We ran B2GP-PLYP-D3(BJ)//ωB97X-D3(BJ) on gaseous GeMeBr3 (name: tribromo(methyl)germane) (remark: not checked against measurements) and found that its ionization energy without geometry relaxation is 10.35 eV, its adiabatic ionization energy is 9.89 eV, its vertical electron affinity (VEA) is 0.29 eV, its adiabatic electron affinity is 1.53 eV and its anion VDE is 2.95 eV.